Task: estimate the r²SCAN result for Mg2Au6Sn [C2/m] (remark: elastically unstable).
Answer: elastic modulus c46 11.8 GPa